First-principles data

We ran r2SCAN on AgZn2InTe4 (I-42m) and found that its ε∞ (r2SCAN) is 8.74.
When ternary skutterudite Ge₃Ir₂Se₃ is calculated with r2SCAN, the ε∞ (r2SCAN) is 13.57.